{"compound": "gaseous BBr3(NCMe)", "system": "name: (acetonitrile)tribromoboron", "method": "binary-encounter-Bethe (BEB) theory on G0W0 levels//ωB97X-D3(BJ)", "remark": "not checked against measurements", "k_iz (Maxwellian, T_e = 2 eV) [m³/s]": 1e-15, "k_iz (Maxwellian, T_e = 3 eV) [m³/s]": 7.2e-15, "k_iz (Maxwellian, T_e = 5 eV) [m³/s]": 4.1e-14, "k_iz (Maxwellian, T_e = 10 eV) [m³/s]": 1.8e-13}
{"compound": "partially F-terminated AlN(0001) (three F to every four top Al atoms)", "system": "C atom (in C3H9Si; bonded to 3 H and Si; one of 3 alike) of reacted SiMe3Cl (split into C3H9Si (on F) and Cl (on Al)), surface coverage 1.00 nm⁻²", "method": "r2SCAN+rVV10", "remark": "the slab has an unscreened polarization field; other products may be lower", "carbon–hydrogen bond length [angstrom]": 1.09, "carbon–silicon bond length [angstrom]": 1.84, "Δz above the uppermost heavy atom of the adsorbate-free surface [angstrom]": 2.4}
{"compound": "amorphous ZrO2 on amorphous Al2O3", "system": "O atom (bonded to 3 Al at 1.76 to 1.90 Å; 2.6 Å from the defect's centre; 3.0 Å into the amorphous Al2O3 from the interface) at interstitial H (charge -1; 3.1 Å into the amorphous Al2O3 from the interface) in a stack", "method": "r2SCAN ΔSCF on HSE06 geometries", "remark": "atoms' shifts narrowly missed their lab check; one small model of the interface; includes a wider rearrangement of the stack", "O 1s core-level shift (CLS) referenced to the same atom in the defect-free cell [eV]": -0.65}
{"compound": "N_C–H complex near the interface between SiO₂ and the polar faces of 4H-SiC", "system": "3.9 Å from the SiO₂/4H-SiC(0001) Si-face interface (interface 1), on the 4H-SiC side", "method": "DFT-HSE06", "remark": "one site in one model; the passivant doesn't stay bonded at the defect", "net spin moment, q = 0 [μ_B]": 0.00}
{"compound": "TaSi2", "space_group": "P6222", "system": "interstitial Os", "method": "DFT-r2SCAN", "remark": "not checked against measurements", "heat of solution of Os from bulk osmium [eV]": 3.43}
{"compound": "clean hexagonal La₂O₃(0001) surface", "system": "top La atom (originally bonded to 6 O) carrying 3 CH3COO (the surface has 3 H on its O atoms), in-plane supercell area: 1.20 nm2", "method": "r2SCAN+rVV10", "remark": "a state may be metastable", "Bader partial charge on the lanthanum atom [e]": 2.17, "total Bader charge of the ligands [e]": -2.46, "distance the La atom is displaced outwards [angstrom]": 0.14, "d_min(La–surface) [angstrom]": 2.31, "residual coordination number of the La atom to the surface": 5}
{"compound": "the gas-phase addition MoOCl4 + HF → Mo(OH)Cl4F", "method": "ωB97X-D3(BJ)", "Δ_rS(298 K, 1 bar) [J/(mol K)]": -129.0, "vibrational zero-point term in Δ_rH [kJ/mol]": 7.8}
{"compound": "otherwise clean Ge(001)-2×1 with its in-plane lattice constant strained by +1.5%", "system": "reaction SiH2Cl* → SiH2* + Cl* (decomposition of an adsorbed fragment; the group's Cl moves to a surface Ge atom that is three or more bonds from its site, and its Si atom bonds to a surface Ge atom that is two bonds from its site) at the two atoms of one dimer (Ge-SiH2Cl and Ge-Cl), 2.64 nm² simulation cell", "method": "rev-vdW-DF2//r2SCAN+rVV10", "remark": "not checked against measurements; a state with two lone dangling bonds may have a lower, spin-polarized form", "reaction energy (negative = exothermic) [eV]": 0.62}
{"compound": "silicon–silicon bond cleavage of SiH₃–SiH₃ by water in aqueous solution, modelling silicon", "system": "associative reaction in pure water with 4 more waters included explicitly", "method": "ωB97M-V/SMD//B3LYP-D4", "remark": "this method missed its lab check", "electronic energy ΔE of the product complex referenced to the free reactants [kJ/mol]": -90.6}
{"compound": "pristine Pt(111)", "system": "N atom (bonded to 3 H, and to Pt of the surface) of intact adsorbed NH3, surface coverage 0.94 nm⁻²", "method": "RPBE ΔSCF on r2SCAN+rVV10 geometries", "N 1s core-level binding energy relative to E_F (calibrated against one experimental peak) [eV]": 400.10}
{"compound": "amorphous In-Ga-O with In:Ga = 1:5", "system": "O atom (neighbours Ga at 1.85 Å (which has 4 O), Ga at 1.99 Å (5 O), In at 2.25 Å (6 O)), defect-free, melt-quenched sample 4, broadened by 1 eV, energy scale aligned to the experimental peak of ZnO", "method": "r2SCAN with half a core hole", "remark": "not checked against measurements; a learned potential made the glass", "σ_peak (O K-edge absorption, 1st of 4 peaks) [Mb]": 0.91, "σ_abs at O K-edge peak 2 of 4 [Mb]": 0.88, "oxygen K-edge X-ray absorption cross section at peak 3 of 4 [Mb]": 0.98, "O K-edge absorption cross section at the 4th of 4 peaks [Mb]": 0.44}
{"compound": "Ge/Ti co-substituted ZrO₂ (monoclinic, P21/c) with cation fractions of 3.12% and 3.12%, respectively", "system": "zero pressure, one Zr₃₀GeTiO₆₄ SQS", "method": "HSE06 on r2SCAN+rVV10 geometries", "remark": "not checked against measurements", "shift of the highest occupied level from its position in the polar Pca2_1 phase, using anion alignment [eV]": 0.04, "CBM position referenced to the CBM of the polar Pca21 phase, using anion alignment [eV]": 0.05}
{"compound": "α-cristobalite SiO₂(101) with a single-silanol density of 4.9 nm⁻²", "system": "reaction O-SiCl3* + H2 → O-SiHCl2* + HCl (co-reactant's ligand exchange; following O-H* + SiCl4 → O-SiCl3* + HCl; the grafted Si is bonded to one O of the surface), computational cell spanning 1.63 nm^2", "method": "HSE06-D3(BJ)//r2SCAN+rVV10 with a CCSD(T) cluster correction", "remark": "not checked against measurements", "energy change on reactant adsorption (adsorbed minus separated) [eV]": -0.08, "reaction energy after byproduct desorption, relative to the separated reactants [eV]": 0.85, "reaction energy from isolated reactants to adsorbed products (before desorption) [eV]": 0.63, "energy of desorption of the volatile reaction product [eV]": 0.22}
{"compound": "bilayer of GaSe-type GaInS2 (S-Ga-In-S from the bottom) on PtSe2 in AbC CaaC stacking", "system": "stacking listed bottom to top, anions in uppercase, layers strained to a common in-plane lattice constant", "method": "optB86b-vdW", "remark": "not checked against measurements; sensitive to the choice of valence shells", "energy relative to AbC AbbA stacking [meV per unit cell]": 88.99, "interlayer distance between facing atomic planes [angstrom]": 3.736}
{"compound": "Nb2N", "space_group": "P-31m", "system": "dissolved Mg, rich limits set by the pure elements or spontaneous vacancies, ignoring other compounds", "method": "optB86b-vdW on r2SCAN geometries", "remark": "not checked against measurements", "equilibrium E_a for interstitial diffusion from the ground-state site, Nb-rich [eV]": 6.55, "equilibrium E_a for interstitial diffusion from the ground-state site, N-rich [eV]": 8.13}
{"compound": "interstitial Co in amorphous As₂Se₃", "system": "E_F at midgap", "method": "PBEsol on r2SCAN geometries", "remark": "the same calculation in r2SCAN missed its lab check; a learned potential made the glass; the guest binds to a flaw of the glass in some cells; this method may prefer other sites", "preferred charge state [e]": 0.00}
{"compound": "adsorbed Al(CH₃)₂ on IrAl(110) (mixed Al/Ir termination, PF₃ precoverage 2.9 nm⁻²)", "system": "periodic surface cell of 1.02 square nanometres", "method": "rev-vdW-DF2", "remark": "this method missed its lab check on clean surfaces; a bond is so stretched that an adsorbate may be little more than its pieces", "formation energy relative to Al(s), CH₄(g) and H₂(g) [eV]": -0.43, "adsorption energy difference from the bare surface (positive if weaker) [eV]": 0.05}
{"compound": "AlSb", "space_group": "F-43m", "system": "Si substituting for Sb at the Sb core of a 30° Shockley partial, Burgers vector 1/6⟨112⟩, line along ⟨110⟩, glide plane (111), core structure: glide set, with its core atoms paired along the line, one defect per 17.5 Å of line", "method": "HSE06 on r2SCAN geometries", "remark": "the same calculation in r2SCAN missed its lab check in Si; includes the potential of a charged line, which depends on the cell", "segregation energy to the dislocation with E_F at VBM + 0.14 eV, sign chosen so that positive means attraction [eV]": 0.40, "segregation energy to the dislocation with E_F at VBM + 1.01 eV, sign chosen so that positive means attraction [eV]": 0.40}
{"compound": "Al₃Pt₂", "space_group": "P-3m1", "system": "unsupported 0.63-nm-thick nanosheet with (01-12) faces, made, 9-monolayer film, J ∥ [01-1-1], 300 K", "method": "PBEsol + non-self-consistent spin-orbit coupling on rescaled r2SCAN geometries", "remark": "not checked against measurements", "ballistic Landauer conductance per width [G₀/nm]": 2.84, "conductance per unit cross-section in the ballistic limit [×10¹⁵ S/m²]": 0.348, "Sharvin conductance per unit area relative to the bulk value": 0.815, "σ/σ_bulk in the constant relaxation time approximation with τ = τ_bulk": 0.357}
{"compound": "O vacancy near the interface of monoclinic ZrO₂ with its (001) face on amorphous SiO₂", "system": "at a depth of 1.9 Å in amorphous SiO₂ from interface 2, 2-fold coordinated by Si", "method": "HISS", "remark": "one site in one model; shallow levels aren't counted", "q_stable at E_F = E_VBM of monoclinic ZrO₂ [e]": 2, "stable charge with the Fermi level at the CBM of monoclinic ZrO₂ [e]": 0.00}
{"compound": "near-interface interstitial O atom in the Al₂O₃-on-Al₀.₂₅Ga₀.₇₅N(0001) stack", "system": "4.8 Å into the Al0.25Ga0.75N from interface 1, the Ga face, (0001), of Al0.25Ga0.75N against Al2O3, bonded to 2 Al + 2 Ga at charge +2, bonded to 3 Al at charge -2", "method": "DFT-HSE06", "remark": "one site in one model; a metastable level; includes a wider rearrangement of the stack; the defect moves or rebonds away from this site; this method missed its lab check", "thermodynamic charge-state transition energy (+1/0) measured from the valence band top of amorphous Al₂O₃ [eV]": 1.17, "conduction band minimum of amorphous Al₂O₃ minus the (+1/0) charge transition level [eV]": 4.26, "E_t − E_v (0/-1), Al₀.₂₅Ga₀.₇₅N [eV]": 3.67, "energy from the 0/-1 defect transition level up to the Al₀.₂₅Ga₀.₇₅N CBM [eV]": 0.04, "thermodynamic charge-state transition energy (0/-1) measured from the valence band top of amorphous Al₂O₃ [eV]": 3.88, "conduction band minimum of amorphous Al₂O₃ minus the (0/-1) charge transition level [eV]": 1.56}
{"compound": "Hf at the Σ3 (111)[1-10] symmetric tilt grain boundary in bcc Mo", "system": "most stable site, one solute atom per 0.69 nm²", "method": "DFT-r2SCAN", "nearest Mo neighbor distance of the Hf solute [angstrom]": 2.74, "Bader charge of the Hf solute [e]": 1.28, "Voronoi polyhedral volume of the Hf solute atom [Å3]": 18.5}
{"compound": "wurtzite GaN", "space_group": "P63mc", "system": "Rh on Ga's site, charge -1, spin 3/2, about C3v symmetry, nucleus: N with 3 Ga at 1.90 Å and 1 Rh at 2.13 Å, 2.13 Å from the atom with the most spin, mean of 4 alike", "method": "r2SCAN on HSE06 geometries", "C_Q(¹⁴N) [MHz]": -0.47, "integrated spin magnetization in the atom's Voronoi volume [electrons]": 0.178}
{"compound": "amorphous-phase InGaZnO₄", "system": "reaction In-O + H2 → In-H + H-O of one molecule with one In-O bond, a single bond of length 2.2 Å selected for low TS energy, target In bound to 5 O, departing O bound to 2 Zn plus 2 In at 103°, 104° and 105° from the bond", "method": "PBE0-D3(BJ) on r2SCAN+rVV10 geometries", "remark": "the same calculation in r2SCAN+rVV10 missed its lab check on reaction energies; a learned potential made the glass; other bonds change too; the search is unsure in glasses with a metal; reducing the cations instead may be far more favourable; includes a lasting rearrangement of the glass", "overall reaction energy from the free gas molecule and guest-free glass to the product (negative if downhill) [eV]": -0.14}
{"compound": "AlOs", "space_group": "Pm-3m", "system": "point defect In(Os)", "method": "DFT-r2SCAN", "QTAIM atomic charge q(In) [e]": -0.21, "μ(In) [μ_B]": 0, "trace of the relaxation volume tensor [Å3]": 7.6, "minimum In-Al distance [angstrom]": 2.75, "minimum In-Os distance [angstrom]": 2.97}
{"compound": "gaseous BiO", "system": "name: bismuth monoxide", "method": "binary-encounter-Bethe (BEB) theory on G0W0 levels//ωB97X-D3(BJ)", "remark": "not checked against measurements", "electron-impact TICS at 8 eV [Å²]": 0.0426, "electron-impact TICS at 10 eV [Å²]": 0.353, "electron-impact TICS at 12 eV [Å²]": 0.983, "electron-impact TICS at 15 eV [Å²]": 2.10, "electron-impact TICS at 20 eV [Å²]": 3.56, "electron-impact TICS at 30 eV [Å²]": 5.37}
{"compound": "H-covered diamond (111) surface", "system": "reaction NH2(g) + H* → NH3(g) (abstraction by a radical) at a surface C atom, 0.88 nm² simulation cell", "method": "rev-vdW-DF2//r2SCAN+rVV10", "remark": "r2SCAN+rVV10 missed its lab check on barriers", "activation barrier from the adsorbed state [eV]": 0.02, "E_TS relative to separated reactants [eV]": -0.21, "energy barrier of the reverse surface reaction, from adsorbed products [eV]": 0.49, "overall barrier height, largest energy difference between any state and a later, higher one, counting desorption [eV]": 0.22}
{"compound": "OH-saturated 4H-SiC(0001) surface, one OH per top Si", "system": "reaction O-H* + InMe3 → O-InMe2* + CH4 (first ligand exchange), computational cell spanning 0.98 nm^2", "method": "RPBE//r2SCAN+rVV10", "remark": "not checked against measurements; on the hexagonally stacked one of this polytype's two terraces", "energy change on reactant adsorption (adsorbed minus separated) [eV]": 0.35, "reaction energy after byproduct desorption, relative to the separated reactants [eV]": -0.82, "reaction energy from isolated reactants to adsorbed products (before desorption) [eV]": -0.71, "energy of desorption of the volatile reaction product [eV]": -0.12}
{"compound": "m-HfO₂", "system": "In(Hf)–Y(Hf), charge -1, spin 1/2, about C1 symmetry, nucleus: O with 3 Hf at 2.06 to 2.13 Å, 2.54 Å from the atom with the most spin", "method": "DFT-HSE06", "remark": "this charge is never the stable one", "isotropic ¹⁷O HFCC [MHz]": -14.0, "¹⁷O anisotropic HFCC A_aniso (A∥ = A_iso + 2A_aniso) [MHz]": -12.0, "¹⁷O quadrupole coupling constant [MHz]": -1.08, "η_Q": 0.72, "integrated spin magnetization in the atom's Voronoi volume [electrons]": 0.068, "N_s↑ − N_s↓ in the atom's PAW sphere [electrons]": 0.002}
{"compound": "bulk InSb (F-43m) in which 3.12% of the antimony sites are occupied by silicon (impurity density 4.5×10²⁰ cm⁻³)", "system": "non-SOC calculation, ordered array of charge-neutral dopants, undoped r2SCAN+rVV10 cell parameters", "method": "LAK on r2SCAN geometries", "remark": "the same calculation in HSE06 missed its lab check", "calculated doping-induced change in the separation of the host-like conduction and valence band edges [eV]": 0.000}
{"compound": "α-Al₂O₃", "space_group": "R-3c", "system": "C(Al)–Ge(Al), charge state +1, total spin 1/2, approximate point group C3", "method": "DFT-HSE06", "spin population summed over all Al atoms [electrons]": 0.05, "spin population summed over all C atoms [electrons]": 0.68, "spin population summed over all Ge atoms [electrons]": 0.00, "spin population summed over all O atoms [electrons]": 0.28}
{"compound": "regular As-As bond with an added F atom near the Al₂O₃/As-terminated GaAs(001) interface", "system": "1.0 Å below the upper Al₂O₃/As-terminated GaAs(001) interface (interface 1), in the GaAs", "method": "DFT-HSE06", "remark": "one site in one model; the passivant doesn't stay bonded at the defect; the defect moves or rebonds away from this site; not checked against measurements", "F binding energy at fixed charge state q = 0 (free-atom reference, positive = bound) [eV]": 4.31}